formula & system & functional & remark & result \\
\hline
unsupported (111) nanosheet comprising 5 cationic layers of orthorhombic Pca21-HfO$_{2}$ & polar c axis, OH⁻ groups added to the positive face and H⁺ ions to the negative face, 2 of each per 45 Å² surface cell & LDA on r²SCAN+rVV10 geometries & not checked against measurements; includes the effect of the field from its faces' net charge & slab energy in excess of the bulk crystal and free H$_{2}$O at 0 K, divided by the total area of both surfaces 0.836 J/m^2; relative energy ΔE taking the bulk m-phase (P21/c) and isolated H$_{2}$O at 0 K as zero 282.9 meV per cation; adsorption energy ΔE$_{ads}$ of H$_{2}$O on the bare slab, normalized per pair of surface charges added (negative if stabilizing) -2.336 eV \\
unsupported (001) nanosheet comprising 6 cationic layers of orthorhombic Pca21-ZrO$_{2}$ & bulk P ∥ c, 4 H$_{2}$O/face taken up in a 27 Å² cell, P+ and P− faces as cut & r²SCAN+rVV10 & not checked against measurements; the film left that phase as it relaxed, and what it became depends on the search & slab energy in excess of the bulk crystal and free H$_{2}$O at 0 K, divided by the total area of both surfaces -1.047 J/m^2; relative energy ΔE taking the bulk m-phase (P21/c) and isolated H$_{2}$O at 0 K as zero -256.0 meV per cation \\